First-principles data

## tetragonal Al4 Sr1 (space group I4/mmm, #139)
PET-OMat-S (machine-learned potential) results
lowest optical phonon at the zone centre (negative if imaginary): 79.49 cm⁻¹

## trigonal S1 Se1 Zn2 (space group P3m1, #156), (11$\bar{2}$0)-plane biaxial strain: +1%
r2SCAN results
volume: 21.4 Å³/atom

## monoclinic Ir1 Pt1 Si2 (space group P2$_1$/m, #11)
PBEsol results
density of states within about 0.2 eV of the Fermi level: 0.130 states/eV per atom

## monoclinic Hf1 S4 Sn1 (space group Pc, #7)
GW (G₀W₀@PBE) results
theoretical smallest direct gap: 0.839 eV